Simulation summary

Within r²SCAN, GaHfMg (P63/mmc, No. 194) is found to have an interband ε2 (3 eV) of 16 and an interband ε2 (5 eV) of 12.
Ni2Ca3Si4 (C2/m, No. 12) was studied in r²SCAN, where its nearest neighbours (Ni–Si) equals 2.22 Å and its nearest neighbours (Ca–Si) equals 3.11 Å.